{"formula": "Rb2KCu3P2", "sg": "R-3m", "xc": "r²SCAN", "mass density [g/cc]": 3.81, "E_hull (compound itself excluded from the hull) [meV/atom]": 23, "cohesive energy [eV per atom]": 2.97}
{"formula": "Hf3Ni2Si3", "sg": "Cmcm", "xc": "GGA-PBE", "magnetic moment per atom [Bohr magnetons per atom]": 0.00}
{"formula": "Mg2ScAlSe5", "sg": "P-3m1", "xc": "r²SCAN+rVV10", "volume per atom [Å³ per atom]": 22.8}
{"formula": "HgWO4", "sg": "I41/amd", "xc": "HSE06", "theoretical bandgap energy [eV]": 4.25}
{"formula": "SrPd2Hg", "sg": "R-3m", "xc": "r²SCAN", "bulk modulus B0 [GPa]": 86}
{"formula": "Cr3GeO6", "sg": "R-3", "xc": "r²SCAN+U", "theoretical bandgap energy [eV]": 2.95}
{"formula": "YOsIrB2", "sg": "C2/c", "xc": "r²SCAN", "mass density [g/cc]": 11.22, "cohesive energy [eV per atom]": 7.07, "density of states at the Fermi level [per eV per atom]": 0.20}
{"formula": "AgGaI4", "sg": "I-4", "xc": "r²SCAN", "mass density [g/cc]": 4.60, "E_hull (compound itself excluded from the hull) [meV/atom]": -33, "cohesive energy [eV per atom]": 2.31}
{"formula": "Mg3NiAs2", "sg": "P-3m1", "xc": "r²SCAN", "ΔEf [eV per atom]": -0.28}
{"formula": "V2O(BO3)", "sg": "Pnma", "xc": "r²SCAN", "mass density [g/cc]": 4.34, "E_hull (compound itself excluded from the hull) [meV/atom]": 8, "cohesive energy [eV per atom]": 6.41, "density of states at the Fermi level [per eV per atom]": 0.38}
{"formula": "PrIr2B2", "sg": "Fddd", "case": "treated as non-magnetic", "xc": "GGA-PBE", "ΔEf [eV per atom]": -0.71}
{"formula": "K2ZrSnS4", "sg": "P2/c", "xc": "r²SCAN+rVV10", "ΔEf [eV per atom]": -1.44}